DFT results

Formula	Space group	System	Functional	Remark	Result
CH2CH adsorbed on Ru/Si-terminated CsCl-type RuSi(110)	-	-	RPBE//rev-vdW-DF2	the same calculation in rev-vdW-DF2 missed its lab check	formation energy with CH4(g) and H2(g) as reference states 2.80 eV
CH3C adsorbed on the Ru (10-15) facet	-	-	rev-vdW-DF2	this method missed its lab check	formation energy with CH4(g) and H2(g) as reference states 0.95 eV
adsorbed SiHCl2 on Co/Si-terminated CoSi2(110)	-	-	rev-vdW-DF2	this method missed its lab check	energy of formation from HCl(g), SiH4(g) and H2(g) -2.64 eV
CH2N(CH2)CH2C(CH2)O adsorbed on the Cu (111) facet	-	-	rev-vdW-DF2	this method missed its lab check	ΔE_f [CH4(g)/H2O(g)/NH3(g)/H2(g) reference] 6.75 eV
amorphous InGaZnO4 (quenching rate = 270 K/ps) with one O atom replaced by F	-	at an O site originally bonded to Zn at 1.87 Å, Zn at 1.98 Å, In at 2.08 Å, In at 2.22 Å, Fermi level at the conduction band minimum, against ½F2 and ½O2	HISS	a learned potential made the glass; not checked against measurements; one site in one model; includes a lasting rearrangement of the glass	formation energy of the defect in the -1 charge state 0.79 eV
interstitial F in amorphous In-Ga oxide (In:Ga = 1:5)	-	at a site where it rests at charge -1 as a fluoride ion, with F bonded to Ga at 1.98 Å, Ga at 2.01 Å, Fermi level at the conduction band minimum, against ½F2	DFT-HSE06	a learned potential made the glass; not checked against measurements; one site in one model	formation energy of the defect in the -1 charge state -3.27 eV
adsorbed Mo(HBr)(NH) on β-phase Mo2N(001) with a mixed Mo–N termination	-	-	rev-vdW-DF2	this method missed its lab check	formation energy relative to Mo(s), HBr(g), NH3(g) and H2(g) 0.35 eV
CH2CHCHN(CH2)CH2 on the Si-terminated (111) surface of NiSi2	-	-	optB88-vdW//rev-vdW-DF2	the same calculation in rev-vdW-DF2 missed its lab check	energy of formation from CH4(g), NH3(g) and H2(g) 4.83 eV
atomic Mo adsorbed on Mo/Si-terminated tetragonal MoSi2(110)	-	-	RPBE//rev-vdW-DF2	the same calculation in rev-vdW-DF2 missed its lab check	formation energy relative to the Mo bulk phase 1.80 eV
atomic Al adsorbed on Rh(111) precovered with 11.9 AlF per nm²	-	1.01 nm² cell	RPBE//rev-vdW-DF2	the same calculation in rev-vdW-DF2 missed its lab check on clean surfaces; the layer rearranges into a higher form than its reference, and a lower one may exist; the search may have missed a lower arrangement of the layer	formation energy relative to the Al bulk phase 1.84 eV; ΔE_ads relative to the clean surface (positive = weaker adsorption) 2.60 eV
adsorbed CH3N on Ni/Si-terminated NiSi(111)	-	-	RPBE//rev-vdW-DF2	the same calculation in rev-vdW-DF2 missed its lab check	energy of formation from CH4(g), NH3(g) and H2(g) 0.87 eV
SiH2OH adsorbed on the Mo (321) facet	-	-	rev-vdW-DF2	this method missed its lab check	energy of formation from H2O(g), SiH4(g) and H2(g) -3.28 eV
missing Si atom close to the HfO2/Si(001) heterointerface	-	1.7 Å into the Si from interface 1, the upper (001) face of Si against HfO2, at a site bonded to 4 Si, Fermi level at the VBM of Si, against Si	DFT-r2SCAN	one site in one model; includes a wider rearrangement of the stack; not converged with the cell's size; not checked against measurements	formation energy, charge state +2 2.71 eV; formation energy, charge state +1 2.67 eV
O_i defect in amorphous In-Ga-Zn oxide, cation ratio In:Ga:Zn = 1:2:1	-	at a site where it rests at charge 0 as a peroxide ion, with O bonded to Zn at 2.08 Å, Ga at 2.17 Å, In at 2.22 Å, and O bonded to Ga at 2.12 Å, In at 2.18 Å, Fermi level at the conduction band minimum, against ½O2	HISS	a learned potential made the glass; not checked against measurements, and a related check on crystals missed; a single hole may be bound too weakly; one site in one model; a lower form of another sort isn't counted	formation energy of the defect in the -1 charge state 0.13 eV
Mo vacancy near the interface of h-BN on monolayer MoS2	-	3.1 Å into the monolayer MoS2 from interface 2, at a site bonded to 6 S, Fermi level at the VBM of monolayer MoS2, against bcc Mo	HSE06+D3(BJ)	one site in one model; the carrier is trapped on other atoms nearby; not converged with the cell's size; a broken-symmetry spin state; a hybrid's energy for a metal is a doubtful reference; not checked against measurements	formation energy, charge state -1 8.86 eV
HfN (hafnium mononitride)	Fm-3m	neutral N vacancy, rich limits set by the pure elements or spontaneous vacancies, ignoring other compounds	DFT-r2SCAN	not checked against measurements	formation energy in the Hf-rich limit 0.00 eV; formation energy in the N-rich limit 0.89 eV